In₃Cr₂NiO₆ in #12 / vdW-DF-cx (remark: not the ground state) / net magnetic moment μ 0.6 Bohr magnetons per atom